Computed values

Within r²SCAN, the Lu–N complex (Lu_{Hf}–N_{O}) in monoclinic hafnium oxide [P2_1/c] is found to have a metastable ε(0/-1) − Ev of 1.11 eV and a metastable ε(-1/-2) − Ev of 1.18 eV. Within HSE, the Mg–Nb complex (Mg_{Zr}–Nb_{Zr}) in monoclinic zirconia is found to have a metastable ε(0/-1) − Ev of 0.85 eV and a metastable Ec − ε(0/-1) of 4.36 eV.